DFT (LDA) gives Bi2Mn2Ca [P-3m1, no. 164] (remark: not the ground state) a net magnetic moment μ of 1.55 μB/atom.
SOGGA gives SnCuLiTe3 [P21/m, no. 11] a N(E) within ~0.4 eV of EF of 0.277 states/eV per atom.